With PBEsol, we obtain for zinc-blende cadmium sulfide (+1% uniaxial strain along [001]) (remark: doubtful) a mean electronic relative permittivity of 6.485 and a long-wavelength refractive index (mean over directions) of 2.547. Experiment gives unstrained CdS (hawleyite, F-43m) a refractive index of 2.5 (at 589 nm). Experiment gives unstrained CdS (zincblende, F-43m) an electronic permittivity of 5.27.
Calculations on GST in Cm (+3% uniaxial strain along [001]) with HSE06 yield a computed smallest direct gap of 0.236 eV. Experiment gives unstrained Ge2Sb2Te5 (hexagonal, P-3m1) an optical gap of 0.5 eV.
Calculations on Zn₄SnSiO₈ in I4̄ with LDA yield a volume of 11.6 Å³/atom.
With PBE, we obtain for Fe₂Co₃Ag₃ in P4mm a net magnetic moment of 1.29 μB/atom.
With PBEsol, we obtain for ScAl5N6 in R3 a formation energy of -1.53 eV/atom.
Calculations on Ga4C in P-43m with LDA yield a density of states within about 0.2 eV of the Fermi level of 0.322 states/eV per atom.
With AM05, we obtain for Mn2SbCl in P3m1 (remark: doubtful: it includes the strain energy of another functional's geometry) a formation energy of 0.26 eV/atom.
Calculations on CaAl₂TiO₆ in R32 with GW (G0W0 from PBE) yield a computed band gap of 3.76 eV.
With PBE, we obtain for In2AlP2Sb in I-4m2 a computed band gap of 0.26 eV.
With GFN1-xTB (tight binding), we obtain for GeSi₂N₄ in Pm (at 1.5 GPa) a mean electron effective mass of 0.90 m_e.
Calculations on rock-salt TiN in Fm-3m (+1% uniaxial strain along [001], other dimensions held) with r²SCAN yield a lowest optical phonon at the zone centre (negative if imaginary) of 490.4 cm⁻¹.
With PBEsol, we obtain for a sheet of GeCrTe3 an electron affinity of 4.69 eV.
Calculations on Au₂HfS₃ in Cc with PBE yield a hole mass (harmonic mean over directions) of 1.102 m_e.
Calculations on Fe2PtNi9 in Cmmm (+0.8% uniaxial strain along [100]) with PBEsol yield a density of states within about 0.4 eV of the Fermi level of 1.097 states/eV per atom, a spin polarisation near the Fermi level of -50.37 %, a largest spin moment on one atom of 2.820 μB, an energy relative to the unstrained cell of 0.477 meV/atom and a uniaxial stress, positive in tension of 2.039 GPa.
With PET-OMAD-S (machine-learned potential), we obtain for CdHgSSe in R3m (+1.6% uniaxial strain along [0001]) a lowest optical phonon at the zone centre (negative if imaginary) of 26.28 cm⁻¹.
Calculations on HfNiSi₂ in P4/mmm with WC yield a lowest optical phonon at the zone centre (negative if imaginary) of -73.26 cm⁻¹.